Calculated properties

Formula & Space group & Case & Theory & Remark & Result \\
\hline
Sc$_5$SiSe$_4$ & I4/m, #87 & - & LDA & - & density of states within about 0.4 eV of the Fermi level 0.457 states/eV per atom \\
SrPt4B & P6/mmm & - & HSE12s & - & density of states within about 0.4 eV of the Fermi level 0.379 states/eV per atom \\
Ni$_2$GaSi & P4/mmm, #123 & zinc atom occupying a nickel lattice site (Zn$_\text{Ni}$), site fraction 1/16 & PBEsol & - & density of states within about 0.4 eV of the Fermi level 0.274 states/eV per atom \\
La$_3$RhAg$_2$In$_3$ & P31m, #157 & tin atom occupying an indium lattice site (Sn$_\text{In}$), site fraction 1/9 & HSE06 & - & density of states within about 0.4 eV of the Fermi level 0.696 states/eV per atom \\
Y$_2$RhGa$_6$ & P-3, #147 & neutral rhodium on the gallium site (Rh$_\text{Ga}$), 27-atom supercell & r2SCAN & - & density of states within about 0.4 eV of the Fermi level 0.480 states/eV per atom \\
SnTi$_2$Se$_6$ & P-31m, #162 & - & rev-vdW-DF2 & - & density of states within about 0.4 eV of the Fermi level 0.422 states/eV per atom; shear modulus (Hill average) 17.56 GPa; Young's modulus (Hill average) 45.32 GPa; elastic constant C11 87.24 GPa; elastic constant C12 34.71 GPa; elastic constant C13 22.10 GPa \\
Ni$_6$SiSb & P4/mmm, #123 & germanium atom occupying an antimony lattice site (Ge$_\text{Sb}$), site fraction 1/4 & r2SCAN & - & density of states within about 0.4 eV of the Fermi level 0.592 states/eV per atom \\
Ti$_3$Ir & Fm-3m, #225 & neutral boron at an interstitial site (B$_\text{i}$), 32-atom supercell & HSE06 & - & density of states within about 0.4 eV of the Fermi level 0.936 states/eV per atom \\
TaCo$_2$ & Fd-3m, #227 & manganese atom occupying a tantalum lattice site (Mn$_\text{Ta}$), dopant: Mn, 12.5% & PBEsol & - & density of states within about 0.4 eV of the Fermi level 1.397 states/eV per atom; spin polarisation near the Fermi level -15.07 %; net spin moment of the cell 9.706 μB; largest spin moment on one atom 2.960 μB \\
Au$_2$CuSn$_4$ & C2/m, #12 & - & PBEsol & - & density of states within about 0.4 eV of the Fermi level 0.365 states/eV per atom \\
YSi2 & P6/mmm & - & r2SCAN+SOC & - & density of states within about 0.4 eV of the Fermi level 0.510 states/eV per atom \\
HfTaSe$_2$Te$_2$ & Cm, #8 & - & rVV10 & - & density of states within about 0.4 eV of the Fermi level 0.490 states/eV per atom \\
Ca$_2$ZnGa$_7$ & P-4m2, #115 & neutral gallium on the calcium site (Ga$_\text{Ca}$), 30-atom supercell & PBEsol & - & density of states within about 0.4 eV of the Fermi level 0.269 states/eV per atom \\
Ge$_2$Si$_2$C & Cm, #8 & neutral vacant germanium site (Va$_\text{Ge}$) (next to 1 C), 50-atom supercell & HSE06 & - & density of states within about 0.4 eV of the Fermi level 0.117 states/eV per atom \\
Cu4BiP10 & R3m & Sn substituting for Bi, 1 in 4 & SOGGA & - & density of states within about 0.4 eV of the Fermi level 0.153 states/eV per atom \\
PdAg$_2$GaF$_6$ & P-1, #2 & - & HSE06 & doubtful: the average over energy may be far from the value at the Fermi level itself, and can even change the other way & density of states within about 0.4 eV of the Fermi level 0.247 states/eV per atom \\
molybdenum mononitride & P3m1, #156 & indium atom occupying a molybdenum lattice site (In$_\text{Mo}$), site fraction 1/18 & r2SCAN & - & density of states within about 0.4 eV of the Fermi level 0.536 states/eV per atom \\
NaCl-type indium monoselenide & - & - & SCAN & - & density of states within about 0.4 eV of the Fermi level 0.435 states/eV per atom \\
Ba2AgIn2 & C2/m & Mg substituting for In (3-fold site), 1 in 12 & rev-vdW-DF2 & - & density of states within about 0.4 eV of the Fermi level 0.604 states/eV per atom \\
Y$_5$CS$_5$ & P-1, #2 & neutral vacant yttrium site (Va$_\text{Y}$) (site 2 of 3), 33-atom supercell & LDA & - & density of states within about 0.4 eV of the Fermi level 0.045 states/eV per atom \\
C15 NbCr$_2$ & - & zirconium atom occupying a chromium lattice site (Zr$_\text{Cr}$), site fraction 1/16 & N12 & - & density of states within about 0.4 eV of the Fermi level 1.072 states/eV per atom \\
MnIrPtGa & I-4m2, #119 & - & r2SCAN & - & density of states within about 0.4 eV of the Fermi level 0.237 states/eV per atom; largest spin moment on one atom 3.940 μB \\
Ca$_2$Ni$_3$GaGe$_4$ & P-4m2, #115 & neutral nickel on the germanium site (Ni$_\text{Ge}$) (site 2 of 3), 30-atom supercell & PBEsol & - & density of states within about 0.4 eV of the Fermi level 0.499 states/eV per atom \\
Ti$_4$GaN$_2$ & Cmcm, #63 & - & r2SCAN & - & density of states within about 0.4 eV of the Fermi level 0.446 states/eV per atom \\